Computed values

Al3B2P4As(010) surface (space group Cm), film thickness 7.1 Å
functional: DFT (PBEsol)
VBM depth below vacuum: 5.41 eV

Y3Co2 intermetallic, (0001) surface slab, ≈12 Å thick, Y → Er substitution at the outermost Y sites
functional: DFT (PBEsol)
average nearest-neighbor distance ⟨d_NN⟩: 2.747 Å
z_max − z_min of the atomic positions: 9.700 Å
separation between a replacement atom and the closest atom in the rest of the thin film: 2.805 Å

Y3PdCu2 intermetallic (space group P4/mmm), (110)-oriented surface, film thickness 9.7 Å
functional: r2SCAN+rVV10
D(E) averaged from about 0.2 eV below to about 0.2 eV above E_F: 0.809 states/eV per atom

Hf2SiAsTe2 (space group P-4m2)
functional: rVV10
theoretical band-gap energy: 0.00 eV

CaY2Cu intermetallic (space group P4/mmm), (110)-oriented surface, film thickness 7.4 Å
functional: HSE06 hybrid DFT
remark: doubtful: it includes the strain energy of another functional's geometry
specific surface energy: 0.79 J/m^2

KAgF5 (potassium silver fluoride) (space group C2/m), (100)-oriented surface, film thickness 8.5 Å
functional: mBEEF
D(E) averaged from about 0.2 eV below to about 0.2 eV above E_F: 0.070 states/eV per atom

Sc4AgZn (space group P4/mmm), (110) surface, 9.2 Å film
functional: DFT (PBEsol)
specific surface energy: 1.20 J/m^2

Hf2RuSi2 (hafnium ruthenium silicide) (space group C2/m)
functional: r2SCAN meta-GGA
D(E) averaged from about 0.4 eV below to about 0.4 eV above E_F: 0.440 states/eV per atom

TaFe4Zn intermetallic (space group F-43m), neutral zinc vacancy, supercell of 24 atoms
functional: PBEsol+DMFT
largest local d moment surviving at long times in the paramagnet: 1.066 μ_B
largest unscreened (instantaneous) d-shell local moment: 2.024 μ_B

K2CdGeSe4 (space group I-42m)
functional: HSE06 hybrid DFT
theoretical minimum direct band gap: 2.939 eV

MnGa2S2Se2 (space group P1), neutral Se vacancy (site 1 of 2), 35-atom cell
functional: r2SCAN meta-GGA
net magnetic moment of the simulation cell (spin only): 25 μ_B
largest local magnetic moment (spin contribution): 4.406 μ_B

lithium platinate (space group C2/m)
functional: DFT (PBEsol)
m_e*: 1.22 mₑ

Fr4ZrTe4 (space group Fmm2)
functional: DFT (PBEsol)
cell volume per atom: 51.3 Å³ per atom

FrAuI2Cl(100) surface (space group I4/mmm), film thickness 8.1 Å
functional: r2SCAN meta-GGA
specific surface energy: 0.13 J/m^2

Co2AlGe2, (0001) film, about 9 Å thick (on the ordered crystal's own axes), with Ga for the outermost Ge
functional: SCAN+rVV10
theoretical band-gap energy: 0.00 eV

Mg2VI6 (magnesium vanadium iodide) (space group C2/m), atomically thin sheet, N = 2 layers
functional: r2SCAN+D3(BJ)
VBM depth below vacuum: 5.39 eV